First-principles data

A Cl atom (in Cl3Zr; bonded to Zr, and to Zn of the surface; one of 2 alike) of the adsorbed product of the step O-H* + ZrCl4 → O-ZrCl3* + HCl on hydroxylated wurtzite ZnO(0001), with 5.6 bridging OH per nm² (coverage 0.92 per nm²) was studied in r2SCAN on r2SCAN+rVV10 geometries (remark: the slab has an unscreened polarization field; the product may have lower forms), where its ground-state QTAIM charge of Cl equals -0.69 e, its net Bader charge of the core-ionized chlorine atom, core-hole charge included equals 0.02 e, its Bader electrons gained by the adsorbate upon core-hole creation (overestimates the charge transfer) equals 0.21 and its initial-state Cl 2p3/2 CLS range over like atoms (max − min) equals 0.19 eV.
A Cl atom (in AlCl; bonded to Al) of reacted AlCl3 (split into AlCl (on W) and 2 × Cl (on W)) on W(110) (clean surface) (coverage = 0.88/nm2) was studied in r2SCAN on r2SCAN+rVV10 geometries (remark: other products may be lower), where its ground-state QTAIM charge of Cl equals -0.82 e.
Within r2SCAN on r2SCAN+rVV10 geometries, a Cl atom (bonded to Mo; one of 2 alike) of intact adsorbed MoOCl4 on amorphous HfO2 with 6.7 OH per nm² (coverage 0.84 per nm²) (remark: one small patch, and a learned potential made the glass; at best metastable, as a reacted form is lower; a bond of the surface opens) is found to have a ground-state QTAIM charge of Cl of -0.46 e and an initial-state Cl 2p3/2 CLS range over like atoms (max − min) of 0.51 eV.
A Cl atom (bonded to Si of the surface) of reacted ZrCl4 (split into Cl3Zr (on O) and Cl (on Si)) on dried non-crystalline SiO2 with strained, surface-exposed Si and free OH at an areal density of 1.4 nm⁻² (coverage = 0.69/nm2) was studied in r2SCAN on r2SCAN+rVV10 geometries (remark: one small patch, and a learned potential made the glass; the surface is metastable, as it has a lower form; other products may be lower), where its ground-state QTAIM charge of Cl equals -0.76 e, its net Bader charge of the core-ionized chlorine atom, core-hole charge included equals 0.05 e and its Bader electrons gained by the adsorbate upon core-hole creation (overestimates the charge transfer) equals 0.17.
A Cl atom (in Cl3Sn; bonded to Sn, and to Ir of the surface; one of 3 alike) of reacted SnCl4 (split into Cl3Sn (on Ir) and Cl (on Ir)) on Ir(111) (clean surface) (coverage = 0.98/nm2) was studied in r2SCAN on r2SCAN+rVV10 geometries (remark: other products may be lower), where its ground-state QTAIM charge of Cl equals -0.49 e, its net Bader charge of the core-ionized chlorine atom, core-hole charge included equals 0.00 e, its Bader electrons gained by the adsorbate upon core-hole creation (overestimates the charge transfer) equals 0.65 and its initial-state Cl 2p3/2 CLS range over like atoms (max − min) equals 0.27 eV.
Within r2SCAN on r2SCAN+rVV10 geometries, a Cl atom (bonded to Al of the surface) of the adsorbed product of the step MoCl4* → MoCl3* + Cl* (earlier: MoCl5 dissociates at its bond to Cl) on Al(111) (clean surface) (coverage = 0.91/nm2) (remark: the product may have lower forms) is found to have a ground-state QTAIM charge of Cl of -0.81 e, a net Bader charge of the core-ionized chlorine atom, core-hole charge included of -0.07 e and a Bader electrons gained by the adsorbate upon core-hole creation (overestimates the charge transfer) of 0.45.
A Cl atom (bonded to Ta; Cl-Ta 2.36 Å) of intact adsorbed TaCl5 on bare CoSi2(111), ending in a Si-Co-Si trilayer (coverage 0.91 per nm²) was studied in r2SCAN on r2SCAN+rVV10 geometries (remark: at best metastable, as a reacted form is lower; a charge-transfer final state, so the main line may lie higher), where its net Bader charge of the core-ionized chlorine atom, core-hole charge included equals 0.03 e and its Bader electrons gained by the adsorbate upon core-hole creation (overestimates the charge transfer) equals 0.80.
Interstitial Cl in RuAl (space group Pm-3m) (most stable site, Cl next to 2 Al and 4 Ru) was studied in DFT-r2SCAN, where its partial charge on chlorine from Bader analysis equals -1.03 e and its Cl Bader volume equals 13.3 Å3.
A Cl atom (bonded to Si; Cl-Si 2.20 Å; one of 2 alike) of intact adsorbed Si2Cl6 on amorphous Si3N4 with NH2 and NH surface densities of 4.3 and 4.3 nm⁻², respectively (coverage = 0.86/nm2) was studied in r2SCAN on r2SCAN+rVV10 geometries (remark: one small patch, and a learned potential made the glass; the surface is metastable, as it has a lower form), where its ground-state QTAIM charge of Cl equals -0.76 e, its net Bader charge of the core-ionized chlorine atom, core-hole charge included equals -0.01 e, its Bader electrons gained by the adsorbate upon core-hole creation (overestimates the charge transfer) equals 0.11 and its initial-state Cl 2p3/2 CLS range over like atoms (max − min) equals 0.06 eV.
A Cl atom (in Cl3Si; bonded to Si; one of 3 alike) of reacted SiCl4 (split into Cl3Si (on O) and Cl (on Mo)) on p(2×1)-O/Mo(110) (0.5 ML, threefold hollow) (coverage = 0.89/nm2) was studied in r2SCAN on r2SCAN+rVV10 geometries (remark: other products may be lower), where its ground-state QTAIM charge of Cl equals -0.73 e, its net Bader charge of the core-ionized chlorine atom, core-hole charge included equals -0.03 e, its Bader electrons gained by the adsorbate upon core-hole creation (overestimates the charge transfer) equals 0.40 and its initial-state Cl 2p3/2 CLS range over like atoms (max − min) equals 0.13 eV.
Within r2SCAN on r2SCAN+rVV10 geometries, a Cl atom (bonded to 3 Rh of the surface; one of 4 alike) of reacted GeCl4 (split into Ge (on Rh) and 4 × Cl (on Rh)) on Rh(111) (clean surface) (coverage = 1.01/nm2) (remark: other products may be lower) is found to have a ground-state QTAIM charge of Cl of -0.40 e, a net Bader charge of the core-ionized chlorine atom, core-hole charge included of -0.01 e, a Bader electrons gained by the adsorbate upon core-hole creation (overestimates the charge transfer) of 0.68 and an initial-state Cl 2p3/2 CLS range over like atoms (max − min) of 0.06 eV.
A Cl atom (no bond to the surface; accepting 2 H bonds from O) of reacted SiMe3Cl (split into C3H9Si (on O) and Cl (with no bond to the surface)) on Ge(100)-2×1 surface saturated with H–Ge–Ge–OH dimers, all oriented the same way within a row (coverage = 0.78/nm2) was studied in r2SCAN on r2SCAN+rVV10 geometries (remark: other products may be lower), where its ground-state QTAIM charge of Cl equals -0.72 e, its net Bader charge of the core-ionized chlorine atom, core-hole charge included equals 0.02 e and its Bader electrons gained by the adsorbate upon core-hole creation (overestimates the charge transfer) equals 0.22.
Within r2SCAN on r2SCAN+rVV10 geometries, a Cl atom (in Cl3Ti; bonded to Ti, and to Ni of the surface) of reacted TiCl4 (split into Cl3Ti (on Ni and Si) and Cl (on Si)) on bare NiSi(010), in the setting Pnma, whose b is the shortest axis (coverage 0.89 per nm²) (remark: the thin slab distorts; the surface is metastable, as it has a lower form; other products may be lower) is found to have a ground-state QTAIM charge of Cl of -0.57 e, a net Bader charge of the core-ionized chlorine atom, core-hole charge included of -0.03 e and a Bader electrons gained by the adsorbate upon core-hole creation (overestimates the charge transfer) of 0.66.
A Cl atom (bonded to Mo; accepting an H bond from O; one of 3 alike) of intact adsorbed MoCl5 on (111)-oriented TiN with O on every N site of the next growth layer and H attached to one of every three such O atoms (coverage = 1.08/nm2) was studied in r2SCAN on r2SCAN+rVV10 geometries (remark: an idealized termination; may be in another magnetic state; a bond of the surface opens), where its ground-state QTAIM charge of Cl equals -0.53 e, its net Bader charge of the core-ionized chlorine atom, core-hole charge included equals 0.04 e, its Bader electrons gained by the adsorbate upon core-hole creation (overestimates the charge transfer) equals 0.80 and its initial-state Cl 2p3/2 CLS range over like atoms (max − min) equals 0.14 eV.
Within r2SCAN on r2SCAN+rVV10 geometries, a Cl atom (bonded to Ga, and to Zn of the surface) of intact adsorbed GaCl3 on InGaZnO4 (amorphous, bare surface) (coverage = 0.86/nm2) (remark: one small patch, and a learned potential made the glass; partly dissociated, with a bond stretched by over 18%) is found to have a ground-state QTAIM charge of Cl of -0.60 e, a net Bader charge of the core-ionized chlorine atom, core-hole charge included of 0.06 e and a Bader electrons gained by the adsorbate upon core-hole creation (overestimates the charge transfer) of 0.26.
A Cl atom (bonded to 3 Cu of the surface) of reacted SiHCl3 (split into Cl2HSi (on Cu) and Cl (on Cu)) on bare Cu(111) (coverage 1.14 per nm²) was studied in r2SCAN on r2SCAN+rVV10 geometries (remark: other products may be lower), where its ground-state QTAIM charge of Cl equals -0.54 e, its net Bader charge of the core-ionized chlorine atom, core-hole charge included equals -0.03 e and its Bader electrons gained by the adsorbate upon core-hole creation (overestimates the charge transfer) equals 0.56.
Within r2SCAN on r2SCAN+rVV10 geometries, a Cl atom (bonded to Si of the surface; Cl-surface Si 2.07 Å) of reacted Cl2 (split into 2 × Cl (on Si)) on Si(100)-(2×1) with two Cl atoms per dimer, one at each end (coverage = 0.85/nm2) (remark: other products may be lower) is found to have a ground-state QTAIM charge of Cl of -0.73 e, a net Bader charge of the core-ionized chlorine atom, core-hole charge included of -0.05 e and a Bader electrons gained by the adsorbate upon core-hole creation (overestimates the charge transfer) of 0.30.
A Cl atom (bonded to Al of the surface) of reacted SiHCl3 (split into Cl2HSi (on Al and O) and Cl (on Al)) on clean (0001)-oriented α-Al2O3 surface (coverage = 0.73/nm2) was studied in r2SCAN on r2SCAN+rVV10 geometries (remark: other products may be lower), where its ground-state QTAIM charge of Cl equals -0.83 e, its net Bader charge of the core-ionized chlorine atom, core-hole charge included equals 0.02 e and its Bader electrons gained by the adsorbate upon core-hole creation (overestimates the charge transfer) equals 0.12.
A Cl atom (in AlCl2; bonded to Al, and to Al of the surface) of reacted AlCl3 (split into AlCl2 (on Al and N) and Cl (on Al)) on bare AlN(10-10) (coverage 1.08 per nm²) was studied in r2SCAN on r2SCAN+rVV10 geometries (remark: other products may be lower), where its ground-state QTAIM charge of Cl equals -0.83 e, its net Bader charge of the core-ionized chlorine atom, core-hole charge included equals -0.05 e and its Bader electrons gained by the adsorbate upon core-hole creation (overestimates the charge transfer) equals 0.19.
A Cl atom (in ClMoO2; bonded to Mo) of the adsorbed product of the step Si-H* + MoO2Cl2 → Si-MoO2Cl* + HCl on dimerized (100) surface of Si0.5Ge0.5 with (2×1) periodicity and one hydrogen atom adsorbed on each dimer atom (coverage = 0.82/nm2) was studied in r2SCAN on r2SCAN+rVV10 geometries (remark: one random arrangement of the alloy; the product may have lower forms; less sure, as electrons probably drifted into a level that the hole pulls down), where its net Bader charge of the core-ionized chlorine atom, core-hole charge included equals 0.07 e and its Bader electrons gained by the adsorbate upon core-hole creation (overestimates the charge transfer) equals 0.43.
A Cl atom (in Cl3Hf; bonded to Hf, and to Y of the surface) of the adsorbed product of the step O-H* + HfCl4 → O-HfCl3* + HCl on hydroxyl-terminated bixbyite Y2O3(111) with 3.1 bridging OH groups per square nanometer (coverage = 0.52/nm2) was studied in r2SCAN on r2SCAN+rVV10 geometries (remark: the product may have lower forms), where its ground-state QTAIM charge of Cl equals -0.75 e, its net Bader charge of the core-ionized chlorine atom, core-hole charge included equals 0.00 e and its Bader electrons gained by the adsorbate upon core-hole creation (overestimates the charge transfer) equals 0.19.
Within r2SCAN on r2SCAN+rVV10 geometries, a Cl atom (in Cl3Si; bonded to Si) of the adsorbed product of the step O-H* + SiCl4 → O-SiCl3* + HCl on surface-hydroxylated m-ZrO2(-111) (4.5 OH_br/nm²) (coverage = 0.75/nm2) (remark: the product may have lower forms) is found to have a ground-state QTAIM charge of Cl of -0.74 e, a net Bader charge of the core-ionized chlorine atom, core-hole charge included of 0.04 e and a Bader electrons gained by the adsorbate upon core-hole creation (overestimates the charge transfer) of 0.14.
A Cl atom (in ClF; bonded to F, and to Ru of the surface) of reacted ClF3 (split into ClF2 (on Ru) and F (on Ru)) on 1 ML H(fcc)/Ru(0001) (coverage = 0.99/nm2) was studied in r2SCAN on r2SCAN+rVV10 geometries (remark: other products may be lower), where its ground-state QTAIM charge of Cl equals 0.41 e, its net Bader charge of the core-ionized chlorine atom, core-hole charge included equals 0.47 e and its Bader electrons gained by the adsorbate upon core-hole creation (overestimates the charge transfer) equals 0.89.